Computed values

Fe1 Ga1 U1 (space group P-62m) | DFT-r2SCAN (remark: doubtful) | net magnetization: 0.20 μ_B/atom
Mg4 Ni1 O5 (space group C2/m), parallel magnetic moments | DFT-r2SCAN | net magnetization: 0.20 μ_B/atom